Within r2SCAN, hexagonal NiZr<sub>2</sub>P<sub>2</sub>(10-10) (P6<sub>3</sub>/mmc) (13.0 Å film) is found to have a surface energy σ of 2.20 J/m^2.
tetragonal RuPdSrGe<sub>2</sub>(100) (I-4m2) (4.2 Å film) was studied in HSE06 (remark: doubtful: it includes the strain energy of another functional's geometry), where its surface energy σ equals 1.31 J/m^2.